## a-SiO₂ (4.1 OH/nm²), reaction [C2H3O2]* + Ru(dmpd)2 → dmpd* + [C2H3O2]Ru(dmpd) (Ru(dmpd)2 = bis(2,4-dimethylpentadienyl)ruthenium) at a full inhibitor layer of acetic acid (bound by AcOH + OH* → C2H3O2* + H2O; 3.4 per nm²), less one molecule per cell,, 1.45 nm² cell, gas at 10 Pa
transition-state theory on rev-vdW-DF2//r²SCAN+rVV10 results
remark: not checked against measurements; a higher saddle may lie on the way; a lower path may exist; from a constrained structure, not a true saddle; one patch of a glass that a learned potential made; the slab has a lower form; with estimated vibrations
log10 of the first-order rate constant for reaction of the adsorbed species, in s⁻¹, at 250 °C: -26.0